{"formula": "TaBr2F3 + HF → TaBrF4 + HBr TS (protolysis, gas phase)", "case": "singlet path", "xc": "ωB97X-D3(BJ)", "bond-breaking Ta···Br distance [Å]": 2.74, "Mayer bond order of the breaking Ta–Br bond": 0.51, "bond-breaking H···F distance [Å]": 1.23, "Mayer bond order of the breaking H–F bond": 0.36, "length of the forming Ta–F bond [Å]": 2.07, "Mayer bond index for the forming Ta-F bond": 0.58}
{"formula": "homogeneous gas reaction in which TaBr5 and TiCl4 swap ligands to yield TaBr4Cl and TiBrCl3", "xc": "ωB97X-D3(BJ)", "Ta–Br interatomic distance for the bond that reacts in the first reactant [Å]": 2.46, "Mayer bond order in reactant 1 of the Ta–Br bond involved in the reaction": 1.15, "Hirshfeld partial charge on the Ta atom of the first reactant [e]": 0.48, "d(Ti–Cl) of the reacting bond in the second reactant [Å]": 2.16, "Mayer bond index for the Ti-Cl bond that reacts in the second reactant": 1.20, "charge on the titanium centre in the second reactant by Hirshfeld partitioning [e]": 0.42}